Calculated properties

Compound & Symmetry & System & experiment & Method & Result \\
\hline
Ti$_2$Co$_3$Ag & R-3m, rhombohedral & - & - & EAM (force field) & lowest optical phonon at the zone centre (negative if imaginary) -32.44 cm⁻¹ \\
L10 NiFe & P4/mmm, tetragonal & at 1.5 GPa & Fe0.5Ni0.5 (alloy, Fm-3m) at ambient pressure: ordered moment = 2.54 μB (single crystal, for Fe, 300 K, disordered, neutron scattering) & PBE & density of states within about 0.2 eV of the Fermi level 0.629 states/eV per atom; mean Fermi velocity 4.611 10⁵ m/s; spin polarisation near the Fermi level -43.29 %; largest spin moment on one atom 2.638 μB \\